At the DFT-r2SCAN level, tetragonal SnGa3Ni4Ba2 (#115) shows an ε2 at 3 eV excluding the intraband (Drude) term of 8.5 and an ε2 at 5 eV excluding the intraband (Drude) term of 5.3. At the DFT-HSE06 level, KCdRuCl6 (P312) shows a computed Eg^dir of 2.06 eV.